Simulation summary

Formula & Space group & Case & Method & E_surf [J/m2] & lab value \\
\hline
Cu3Ni & Pm-3m & (111)-oriented surface, 4.1 Å film & AM05 & 2.2 & - \\
anatase TiO2 & I41/amd & (110) surface, 4.0 Å film & GGA-PBEsol & 1.6 & TiO2 (anatase, I41/amd): mean surface energy = 0.7 J/m² \\